Compound; Space group; Case; Functional; Remark; Charge state with the lowest formation energy at every E_F in the gap [e]
4H-carborundum; -; pair made of a P-on-C substitution and a P-on-C substitution (PC–PC); HSE06; shallow levels aren't counted; 2
cubic diindium trioxide; -; pair made of a F-on-O substitution and a Hf-on-In substitution (FO–HfIn); HSE06; shallow levels aren't counted; 2
ZB gallium monoarsenide; -; pair made of a Be-on-Ga substitution and a Zn-on-Ga substitution (BeGa–ZnGa); HSE06; shallow levels aren't counted; -2
wurtzite GaN; P63mc; Ge on Ga's site next to P on N's site; HSE06; shallow levels aren't counted; 1
diamond-cubic Ge; Fd-3m; As on Ge's site next to interstitial F; HSE06; shallow levels aren't counted; 0
B4 zinc monoxide; -; pair made of a Mg-on-Zn substitution and a Mg-on-Zn substitution (MgZn–MgZn); HSE06; shallow levels aren't counted; 0
tetragonal tin(II) oxide; -; pair made of a F-on-O substitution and the Sn vacancy (FO–VSn); HSE06; shallow levels aren't counted; -1
indium gallium zinc oxide; P2/m, monoclinic; pair made of a Si-on-Ga substitution and a Si-on-Ga substitution (SiGa–SiGa), chemically ordered alloy; HSE06; shallow levels aren't counted; 2
beta-gallium sesquioxide; -; pair made of an In-on-Ga substitution and an In-on-Ga substitution (InGa–InGa); HSE06; shallow levels aren't counted; 0
diamond cubic elemental silicon; Fd-3m, cubic; substitutional Sn (SnSi); HSE06; shallow levels aren't counted; 0